Computed values

Formula; Space group; Theory; Result
Co5NiIr6; Immm; r2SCAN meta-GGA; "nearest-neighbour bond length d(Co–Ir) 2.57 Å; nearest-neighbour bond length d(Ni–Ir) 2.58 Å"
Cs3Mo2Cl9; P63/mmc; r2SCAN+U+rVV10; "nearest-neighbour bond length d(Mo–Cl) 2.41 Å; nearest-neighbour bond length d(Cs–Cl) 3.58 Å"
La2MgC; P63/mmc; r2SCAN meta-GGA; "nearest-neighbour bond length d(La–C) 2.59 Å; minimum Mg–Mg interatomic distance 3.69 Å"
Ti2NbIn; Cmcm; r2SCAN meta-GGA; "nearest-neighbour bond length d(Ti–Nb) 2.74 Å; nearest-neighbour bond length d(Ti–In) 2.84 Å"
CsTaNiS3; P21/m; r2SCAN meta-GGA; "nearest-neighbour bond length d(Ni–S) 2.23 Å; nearest-neighbour bond length d(Ta–S) 2.37 Å; nearest-neighbour bond length d(Cs–S) 3.42 Å"
EuIr2Ge2; I4/mmm; r2SCAN meta-GGA; "nearest-neighbour bond length d(Ir–Ge) 2.46 Å; nearest-neighbour bond length d(Eu–Ge) 3.24 Å"
Rb2U3NbO12; C2/m; r2SCAN+U; "nearest-neighbour bond length d(Nb–O) 1.98 Å; nearest-neighbour bond length d(U–O) 2.06 Å; nearest-neighbour bond length d(Rb–O) 3.07 Å"
Ba3Rh4Zn2; C2/m; r2SCAN meta-GGA; "minimum Rh–Rh interatomic distance 2.55 Å; nearest-neighbour bond length d(Rh–Zn) 2.58 Å; nearest-neighbour bond length d(Ba–Rh) 2.96 Å"
BiMg2MnO6; Cmcm; r2SCAN+U; "nearest-neighbour bond length d(Mn–O) 1.66 Å; nearest-neighbour bond length d(Mg–O) 1.98 Å; nearest-neighbour bond length d(Bi–O) 2.22 Å"
SrIn3; P63/mmc; r2SCAN meta-GGA; "minimum In–In interatomic distance 3.15 Å; nearest-neighbour bond length d(Sr–In) 3.44 Å"
ScHf6Zr; Amm2; r2SCAN meta-GGA; "minimum Hf–Hf interatomic distance 3.13 Å; nearest-neighbour bond length d(Hf–Zr) 3.14 Å; nearest-neighbour bond length d(Sc–Hf) 3.14 Å"
NaGdIn2Br6; C2; r2SCAN+rVV10; "nearest-neighbour bond length d(Gd–Br) 2.81 Å; nearest-neighbour bond length d(Na–Br) 2.96 Å; nearest-neighbour bond length d(In–Br) 3.17 Å"
RbNaAgBi; P21/m; r2SCAN+rVV10; "nearest-neighbour bond length d(Ag–Bi) 2.78 Å; nearest-neighbour bond length d(Na–Bi) 3.29 Å; nearest-neighbour bond length d(Rb–Ag) 3.50 Å"
RhTeI; P21/m; r2SCAN+rVV10; "nearest-neighbour bond length d(Rh–Te) 2.59 Å; nearest-neighbour bond length d(Rh–I) 2.77 Å"
Rb4PaPu3S8; R-3m; r2SCAN+rVV10; "nearest-neighbour bond length d(Pa–S) 2.77 Å; nearest-neighbour bond length d(Pu–S) 2.83 Å; nearest-neighbour bond length d(Rb–S) 3.31 Å"
C10H8N2O2S2Sn; P-1; r2SCAN+rVV10; "nearest-neighbour bond length d(H–C) 1.08 Å; nearest-neighbour bond length d(N–O) 1.33 Å; nearest-neighbour bond length d(N–C) 1.35 Å; nearest-neighbour bond length d(C–S) 1.71 Å; nearest-neighbour bond length d(Sn–O) 2.27 Å"
La2YIr; Pnma; r2SCAN meta-GGA; "nearest-neighbour bond length d(Y–Ir) 2.82 Å; nearest-neighbour bond length d(La–Ir) 2.94 Å"
La2YScO; P4/mmm; r2SCAN+rVV10; "nearest-neighbour bond length d(Sc–O) 2.12 Å; nearest-neighbour bond length d(La–O) 2.71 Å; nearest-neighbour bond length d(La–Y) 3.44 Å"
CaLaB12; Fm-3m; r2SCAN meta-GGA; "minimum B–B interatomic distance 1.66 Å; nearest-neighbour bond length d(Ca–B) 3.05 Å; nearest-neighbour bond length d(La–B) 3.05 Å"
CsPbGaSe3; Cmcm; r2SCAN+rVV10; "nearest-neighbour bond length d(Ga–Se) 2.37 Å; nearest-neighbour bond length d(Pb–Se) 3.02 Å; nearest-neighbour bond length d(Cs–Se) 3.64 Å"
MgAu2Ge; P21/m; r2SCAN meta-GGA; "nearest-neighbour bond length d(Au–Ge) 2.61 Å; nearest-neighbour bond length d(Mg–Au) 2.89 Å"
LaGa3SnS7; P21/c; r2SCAN meta-GGA; "nearest-neighbour bond length d(Ga–S) 2.21 Å; nearest-neighbour bond length d(Sn–S) 2.68 Å; nearest-neighbour bond length d(La–S) 2.93 Å"
P; C2/m; r2SCAN+rVV10; minimum P–P interatomic distance 2.19 Å
FeP4O12; P-1; r2SCAN+U; "nearest-neighbour bond length d(P–O) 1.49 Å; nearest-neighbour bond length d(Fe–O) 1.97 Å"
KHg2F8; C2/m; r2SCAN+rVV10; "nearest-neighbour bond length d(Hg–F) 1.96 Å; nearest-neighbour bond length d(K–F) 2.56 Å"
C8H8Cl2N4Pd; P-1; r2SCAN+rVV10; "nearest-neighbour bond length d(C–H) 1.08 Å; minimum N–N interatomic distance 1.32 Å; nearest-neighbour bond length d(Pd–N) 2.01 Å; nearest-neighbour bond length d(Pd–Cl) 2.31 Å"
GaI; I4/mmm; r2SCAN+rVV10; nearest-neighbour bond length d(Ga–I) 3.00 Å
MnPd12Au3; P4/mmm; r2SCAN meta-GGA; "nearest-neighbour bond length d(Mn–Pd) 2.74 Å; minimum Pd–Pd interatomic distance 2.74 Å; nearest-neighbour bond length d(Pd–Au) 2.79 Å"
KMnAlO4; P2/m; r2SCAN+U; "nearest-neighbour bond length d(Mn–O) 1.90 Å; nearest-neighbour bond length d(Al–O) 1.91 Å; nearest-neighbour bond length d(K–O) 2.69 Å"
BiMgFe2O6; R3; r2SCAN+U; "nearest-neighbour bond length d(Fe–O) 1.96 Å; nearest-neighbour bond length d(Mg–O) 2.11 Å; nearest-neighbour bond length d(Bi–O) 2.21 Å"
RbKZn2P2; P-3m1; r2SCAN+rVV10; "nearest-neighbour bond length d(Zn–P) 2.34 Å; nearest-neighbour bond length d(K–Zn) 3.43 Å; nearest-neighbour bond length d(Rb–P) 3.56 Å"
Ac3SbS6; Cmc21; r2SCAN+rVV10; "nearest-neighbour bond length d(Sb–S) 2.48 Å; nearest-neighbour bond length d(Ac–S) 2.91 Å"